Simulation summary

compound	functional	remark	segregation energy referenced to the solute's lowest-energy site in bulk Ru (negative values favor segregation) [eV]
Cu diffusion along the (10-13)[1-210] symmetric tilt grain boundary in hcp Ru	RPBE	the same calculation in r2SCAN missed its lab check	-0.56